Computed values

| Crystal | Space group | System | Theory | Remark | Result |
|---|---|---|---|---|---|
| Zr4FeNi | I422 | Cu substituting for Fe, 1 in 4 | SG4 | - | density of states within about 0.4 eV of the Fermi energy 1.230 states/eV per atom |
| Ca2Pd6Ga | C2/m | Cu substituting for Pd (11-fold site), 1 in 24 | hybrid DFT (HSE06) | - | density of states within about 0.4 eV of the Fermi energy 0.262 states/eV per atom |
| BaPtBi | P6̄m2 | Vac_Pt⁰, 24 atoms per supercell | hybrid DFT (HSE06) | doubtful | density of states within about 0.4 eV of the Fermi energy 0.568 states/eV per atom |
| PdPtSb2 | P-3m1 | neutral H interstitial, 36-atom cell | r2SCAN+SOC | - | density of states within about 0.4 eV of the Fermi energy 0.451 states/eV per atom |
| Mg₅LaAg₄ | P4/mmm | Vac_Ag⁰ (site 2 of 2), 40 atoms per supercell | DFT-PBEsol | - | density of states within about 0.4 eV of the Fermi energy 0.464 states/eV per atom |
| CaZrP₂ | R3̄m | Ti_Zr, sublattice concentration 1/7 | hybrid DFT (HSE06) | - | density of states within about 0.4 eV of the Fermi energy 0.098 states/eV per atom |
| Ag6ZnGa | P4/mmm | - | r2SCAN+SOC | - | density of states within about 0.4 eV of the Fermi energy 0.280 states/eV per atom |
| Ti2Ag | I4/mmm | Ca substituting for Ti, 1 in 18 | hybrid DFT (HSE06) | - | density of states within about 0.4 eV of the Fermi energy 0.412 states/eV per atom |
| URhGa | P6̄2m | Vac_Rh⁰ (next to 3 Ga and 6 U), 27 atoms per supercell | DFT-PBEsol | - | density of states within about 0.4 eV of the Fermi energy 1.526 states/eV per atom; spin polarization P close to the Fermi level 16.66 %; net spin magnetisation per cell 5.971 Bohr magnetons; largest on-site spin moment 1.051 Bohr magnetons |
| InGaAl2Sb4 | P-42m | - | BEEF-vdW | - | density of states within about 0.4 eV of the Fermi energy 0.396 states/eV per atom |
| LaRh₆Sn₄ | P6̄m2 | In_Sn (6-fold site), 25% In-doped | HISS | - | density of states within about 0.4 eV of the Fermi energy 0.344 states/eV per atom |
| LaIrZn | Pnma | Vac_La⁰, 24 atoms per supercell | DFT (r2SCAN) | - | density of states within about 0.4 eV of the Fermi energy 0.439 states/eV per atom |
| Co₅Si₃ | P6₃/mcm | - | hybrid DFT (HSE06) | - | density of states within about 0.4 eV of the Fermi energy 0.272 states/eV per atom; spin polarization P close to the Fermi level -48.52 %; largest on-site spin moment 1.563 Bohr magnetons |
| BaPdZnAl | R3m | neutral Pd-on-Al antisite, 32-atom cell | hybrid DFT (HSE06) | - | density of states within about 0.4 eV of the Fermi energy 0.550 states/eV per atom |
| Nb₃WS₈ | Cm | - | vdW-DF | - | density of states within about 0.4 eV of the Fermi energy 0.570 states/eV per atom |
| Hf₂PSe₂ | R3̄m | Mo_Hf, sublattice concentration 1/14 | HSEsol | - | density of states within about 0.4 eV of the Fermi energy 0.226 states/eV per atom |